Computed values

Compound	Symmetry	Functional	Computed direct gap Eg^dir [eV]	Computed band gap including spin-orbit coupling [eV]
double perovskite Sr2LuBiO6	-	hybrid DFT (HSE06)	3.90	3.59
Ba3Sn2P4	P21/c	hybrid DFT (HSE06)	1.43	1.34